formula, space group, system, method, electron band mass [m₀]
Sr2ZrHfO6 (strontium zirconium hafnium oxide), P4/mmm, -, GGA-PBE, 0.52
ordered Li3P0.5As0.5, P-6m2, +3% biaxial strain in the (10-10) plane, GGA-PBE, 0.31